At the PBEsol level, Ru substituting for Ag in AgAlO2 (Pna21) (1 in 8) (remark: doubtful: the moment doesn't fit the electron count, so bands are partly filled on this k-mesh) shows a net spin magnetic moment per cell of 3.59 Bohr magnetons and a largest on-site spin moment of 2.413 Bohr magnetons.
At the optB88-vdW level, Sn substituting for V in NiVO4 (Imma) (1 in 6) (remark: doubtful: the moment doesn't fit the electron count, so bands are partly filled on this k-mesh) shows a net spin magnetic moment per cell of 4.159 Bohr magnetons and a largest on-site spin moment of 0.657 Bohr magnetons.
According to PBEsol, P_Mg in magnesium aluminum oxide (Cmcm) (1/10 substitution) has a net spin magnetic moment per cell of 1 Bohr magnetons and a largest on-site spin moment of 0.270 Bohr magnetons.
At the PBEsol level, a neutral Na vacancy in NaNiSO4F (C2/c) (32-atom cell) (remark: not the ground state) shows a net spin magnetic moment per cell of 7 Bohr magnetons and a largest on-site spin moment of 1.488 Bohr magnetons.
According to rSCAN, Cl_O (site 1 of 6) in ordered W0.5Mo0.5O3 (Pm) (1/24 substitution) (remark: doubtful: the moment doesn't fit the electron count, so bands are partly filled on this k-mesh) has a net spin magnetic moment per cell of 0.774 Bohr magnetons and a largest on-site spin moment of 0.226 Bohr magnetons.
At the BEEF-vdW level, Ni_Ti in half-Heusler TiPtGe (F-43m) (1/8 substitution) (remark: doubtful: the moment doesn't fit the electron count, so bands are partly filled on this k-mesh) shows a net spin magnetic moment per cell of 1.818 Bohr magnetons and a largest on-site spin moment of 0.900 Bohr magnetons.
According to r²SCAN, Fe_Ge in CaIrO3-type magnesium metagermanate (x_Fe = 16.7%) has a net spin magnetic moment per cell of 4 Bohr magnetons and a largest on-site spin moment of 3.276 Bohr magnetons.
According to HSE12, Bi substituting for Se in a sheet of Mo2SSeTe2 (1 in 6) has a net spin magnetic moment per cell of 1 Bohr magnetons and a largest on-site spin moment of 0.491 Bohr magnetons.
According to r2SCAN+rVV10, a neutral Mg vacancy (site 1 of 2) in Mg2HfSnO6 (R3) (40-atom cell) has a net spin magnetic moment per cell of 2 Bohr magnetons and a largest on-site spin moment of 0.310 Bohr magnetons.
At the PBEsol level, Ti substituting for Gd in GdNbO4 (C2/c) (1 in 4) shows a net spin magnetic moment per cell of 22 Bohr magnetons and a largest on-site spin moment of 6.868 Bohr magnetons.
According to rVV10, Se substituting for I in Sr2ZnO2I2 (C2/m) (1 in 12) has a net spin magnetic moment per cell of 1.001 Bohr magnetons and a largest on-site spin moment of 0.370 Bohr magnetons.
According to r²SCAN, Ti_Mn in olivine manganic phosphate (x_Ti = 12.5%) (remark: not the ground state) has a net spin magnetic moment per cell of 29 Bohr magnetons and a largest on-site spin moment of 3.768 Bohr magnetons.
At the PBEsol+SOC level, Mo_In in InSiTe3 (P-31m) (1/6 substitution) shows a net spin magnetic moment per cell of 2.975 Bohr magnetons, a largest on-site spin moment of 2.110 Bohr magnetons and a maximum absolute m_orb over all atomic sites of 0.002 Bohr magnetons.
At the TM level, Mg_V in orthorhombic vanadia (Pmmn) (1/8 substitution) (remark: doubtful: the cell's symmetry or starting geometry may have kept it from a lower structure) shows a net spin magnetic moment per cell of 1 Bohr magnetons and a largest on-site spin moment of 1.240 Bohr magnetons.
At the N12 level, Bi_Se in Rb2CdSe2O6 (R-3m) (1/6 substitution) shows a net spin magnetic moment per cell of 1.003 Bohr magnetons and a largest on-site spin moment of 0.230 Bohr magnetons.
At the PBEsol+SOC level, Cr substituting for Mo in Nb2MoSi2 (P4/mbm) (1 in 6) (remark: doubtful) shows a net spin magnetic moment per cell of 1.473 Bohr magnetons.
According to r²SCAN, neutral Va_Fr in Fr2TaSCl5 (I4mm) (36-atom host supercell) has a net spin magnetic moment per cell of 1 Bohr magnetons and a largest on-site spin moment of 0.146 Bohr magnetons.
According to BLYP+D3(BJ), P_S in ordered Mg0.5Cd0.5S0.5Se0.5 (Pmc2_1) (1/8 substitution) has a net spin magnetic moment per cell of 1 Bohr magnetons and a largest on-site spin moment of 0.537 Bohr magnetons.
According to r2SCAN+rVV10, a neutral H interstitial in HgMnF6 (R-3) (32-atom cell) has a net spin magnetic moment per cell of 13 Bohr magnetons and a largest on-site spin moment of 3.393 Bohr magnetons.
At the PBEsol level, As_Se in Cd6SSe2Te3 (Pmm2) (1/4 substitution) (remark: doubtful) shows a net spin magnetic moment per cell of 0.444 Bohr magnetons and a largest on-site spin moment of 0.118 Bohr magnetons.
At the PBEsol level, Cl substituting for S (site 1 of 3) in La3CrAlS7 (P63) (1 in 14) (remark: doubtful: the moment doesn't fit the electron count, so bands are partly filled on this k-mesh) shows a net spin magnetic moment per cell of 7.5 Bohr magnetons and a largest on-site spin moment of 2.961 Bohr magnetons.
According to PBEsol, neutral Va_Cs in CsBe2I5 (C2) (32-atom host supercell) (remark: doubtful: the moment doesn't fit the electron count, so bands are partly filled on this k-mesh) has a net spin magnetic moment per cell of 0.875 Bohr magnetons and a largest on-site spin moment of 0.057 Bohr magnetons.
According to r2SCAN+D3(BJ), neutral Va_O (next to 1 Ir) in La6IrO12 (R-3) (38-atom host supercell) has a net spin magnetic moment per cell of 4 Bohr magnetons and a largest on-site spin moment of 1.015 Bohr magnetons.
According to HSE06, N_O in copper sulphate (P-42c) (1/16 substitution) has a net spin magnetic moment per cell of 3 Bohr magnetons and a largest on-site spin moment of 0.755 Bohr magnetons.